Calculations on bcc W Σ3 (111)[1-10] symmetric tilt grain boundary containing Mo solute (replacing the least crowded tungsten atom, one solute atom for every 0.70 nm²) with r2SCAN (remark: this method missed its lab check) yield a segregation energy from substitutional solution in bulk tungsten (negative when the solute is bound) of -0.08 eV.